CsCl-type BeCo / r²SCAN / shear modulus 119 GPa / Young's modulus 299 GPa
AuNi4Sc in #216 / r²SCAN / shear modulus 85.4 GPa / Young's modulus 221 GPa
BeMg3B5 in #189 / GGA-PBE / shear modulus 94 GPa / Young's modulus 225 GPa
PdTl2Te2 in #55 / r²SCAN+rVV10 / shear modulus 10.8 GPa / Young's modulus 29.5 GPa
NiBeAl in Pnma / r²SCAN / shear modulus 89 GPa / Young's modulus 223 GPa
B2 BeCu / GGA-PBE / shear modulus 72 GPa / Young's modulus 186 GPa
zinc-blende InSb in F-43m / r²SCAN+rVV10 / shear modulus 22 GPa / Young's modulus 58 GPa [expt.: shear modulus 24.2 GPa (zincblende, isotropic polycrystal average), Young's modulus 61.9 GPa (zincblende, isotropic polycrystal average)]
VTiB4 in #119 / r²SCAN / shear modulus 259.9 GPa / Young's modulus 597 GPa
hexagonal Ge2Sb2Te5 in P-3m1 / r²SCAN+rVV10 / shear modulus 26 GPa / Young's modulus 63 GPa
orthorhombic perovskite bismuth indate in #33 / r²SCAN / shear modulus 48 GPa / Young's modulus 125 GPa
TaAgS3 in #63 / r²SCAN+rVV10 / shear modulus 40 GPa / Young's modulus 106 GPa
Pb3Pt2 in #194 / r²SCAN / shear modulus 24 GPa / Young's modulus 67 GPa